With RPBE//r²SCAN+rVV10, we obtain for the reaction O-WCl4* + SiH4 → O-WHCl3* + SiH3Cl (ligand swap with a co-reactant; following O-H* + WCl5 → O-WCl4* + HCl; the grafted W is bonded to one O and one OH of the surface) on α-cristobalite SiO$_{2}$(101) terminated by 4.9 non-geminal single silanol groups per nm² (lateral cell area of 1.63 nm²) (remark: not checked against measurements) a forward reaction barrier from the adsorbed state of 0.55 eV, a TS energy vs. separated reactants of 0.67 eV, a reverse reaction barrier relative to the adsorbed product state of 0.56 eV and an effective energy barrier including the desorption step (largest climb from any state to any later state) of 0.67 eV.